Calculated properties

Q: What does LDA give for Zr2SnSe3Te3 [P3m1]?
A: The theoretical energy band gap is 0.00 eV.